Calculated properties

compound & symmetry & method & mean distance from the Tl site to its 5 nearest neighbours [Å] \\
\hline
CsK2Tl2H5 & C2/m & PBEsol & 2.636 \\